DFT results

| Crystal | Symmetry | Method | Remark | Theoretical bandgap [eV] |
|---|---|---|---|---|
| TlTi2Br6 | C2/m | HSE06 | - | 0.78 |
| ordered Cs0.5Rb1.5AuP | No. 6 | HSE06 | - | 1.41 |
| NdSiBO5 | No. 144 | HSE06 | 4f levels left out | 7.21 |
| Sr3(BO3)P | No. 194 | GW (G0W0 from r²SCAN) | - | 3.51 |
| Na2Pd2NpS4 | No. 12 | HSE06 | - | 0.00 |
| SrInP | No. 129 | HSE06 | - | 0.00 |
| CuPdCl6 | No. 12 | r²SCAN+rVV10 | - | 0.29 |
| SrCaCuO3 | Imm2 | r2SCAN | - | 1.13 |
| Ba2AuZrS5 | No. 36 | HSE06 | - | 0.00 |
| ordered SrSe0.5S0.5 | No. 129 | HSE06 | - | 3.14 |
| Mg(ClO3)2·2H2O | P21/c | HSE06 | - | 7.26 |
| LaPdZn2Ga | No. 44 | r2SCAN | - | 0.00 |